Calculated properties

[SevenNet-0 (machine-learned potential)] Ni2Pt2W in C2/m, #12 (remark: doubtful: it relaxed to a cell whose proportions differ from the given one's by over 8%; without LO-TO splitting): highest zone-center phonon frequency = 211 cm-1
[HSE06] AlAs3GaIn2P in Cm, #8 (remark: without LO-TO splitting): highest zone-center phonon frequency = 355 cm-1
[r2SCAN+rVV10] Cl2Pb2SiSr in Immm, #71 (remark: without LO-TO splitting): highest zone-center phonon frequency = 266 cm-1
[r2SCAN+D3(BJ)] monoclinic arsenic(III) selenide, ε_[001] = -2%, uniaxial (remark: without LO-TO splitting): highest zone-center phonon frequency = 286 cm-1